Crystal; Symmetry; Case; Functional; Remark; Substitution energy [eV]
cubic Cr2Ta; Fd-3m; Pt_Ta, 1 in 8; r2SCAN+SOC; -; 0.08
orthorhombic Cu3Sr2O5; Cmmm; Li_Cu (site 1 of 2), 1 in 12; PBEsol; -; -1.98
rhombohedral antimony; R-3m; Au_Sb, 1 in 32; r2SCAN+rVV10; -; 0.63
tetragonal CrCuSrAs2; I-4m2; Ca_Sr, 1 in 5; r2SCAN+rVV10; doubtful: it includes the strain energy of another functional's geometry; 0.41
La2MoO5; I4/m; Sb substituting for Mo, 1 in 4; r2SCAN+rVV10; -; 2.42
monoclinic CdNa6Ge2; C2/m; Al_Cd, 1 in 4; r2SCAN; -; 0.41
1T-zirconium ditelluride; P-3m1; Sr_Zr, 1 in 9; rev-vdW-DF2; -; 0.81
tetragonal GaRhRuTa; I-4m2; Ge_Ga, 1 in 8; HSE06; -; 0.53
CaPtSb; Pnma; Si substituting for Sb, 1 in 8; HSE06; -; 0.28
KTlTe2; I4/mcm; Pb substituting for Tl, 1 in 8; LDA; doubtful: it includes the strain energy of another functional's geometry; -0.12
Sr3MgV2O9; P-3m1; Si substituting for V, 1 in 6; r2SCAN; -; 1.46
CdHgZnS3; P21; In substituting for Hg, 1 in 6; PBEsol; -; -0.02
orthorhombic Pt3Ge2; Cmcm; Ta_Ge (7-fold site), 1 in 12; PET-MAD-S 1.6 (machine-learned potential); -; 0.48
Ta; P63/mmc; Ti substituting for Ta (16-fold site), 1 in 36; BEEF-vdW; doubtful: it includes the strain energy of another functional's geometry; 0.69
Ni3C; R-3c; Re substituting for Ni, 1 in 24; SevenNet-0 (machine-learned potential); -; 0.29
D03 Fe3Ga; Fm-3m; V substituting for Ga, 1 in 8; r2SCAN+rVV10; doubtful; -0.47